DFT results

| crystal | symmetry | system | theory | remark | highest zone-center phonon [cm-1] |
|---|---|---|---|---|---|
| MgO2Zn | R-3m | -2% isotropic strain within the (0001) plane | GGA-PBE | without LO-TO splitting | 540 |
| BInP2 | P-4m2 | +2% isotropic strain within the (001) plane | SevenNet-0 (machine-learned potential) | without LO-TO splitting | 593 |
| GaIn2P2Sb | P3m1 | - | PET-OMAD-S (machine-learned potential) | without LO-TO splitting | 333 |
| Ga4P3Sb | Amm2 | - | GGA-PBEsol | without LO-TO splitting | 355 |